Computed values

formula, symmetry, system, method, remark, result
PtIrGeSi, P4mm, -, PBEsol, -, D_calc 13.83 g/cm^3; mean nearest-neighbor separation 2.475 Å; lattice constant a 3.402 Å; unit-cell edge length c 5.061 Å; average distance from the Ir site to its 6 nearest neighbors 2.525 Å
VS2, Pa-3, -1% biaxial strain in the (001) plane, PBEsol, -, D_calc 4.054 g/cm^3; mean nearest-neighbor separation 2.360 Å; minimum first-shell distance around S 2.360 Å; maximum distance from S to its first-shell neighbors 2.621 Å; out-of-plane strain normal to (001) 0.651 %
Pd₅PbGa, R3m, -, PBE, -, D_calc 11.42 g/cm^3; mean nearest-neighbor separation 2.652 Å; lattice constant a 4.464 Å; unit-cell edge length c 20.44 Å; average distance from the Ga site to its 11 nearest neighbors 2.844 Å
Mn3RhN, Pm-3m, +3.6% biaxial strain in the (001) plane, PBEsol, doubtful, D_calc 8.712 g/cm^3; mean nearest-neighbor separation 2.026 Å; minimum first-shell distance around Mn 1.822 Å; maximum distance from Mn to its first-shell neighbors 1.920 Å; out-of-plane strain normal to (001) -1.691 %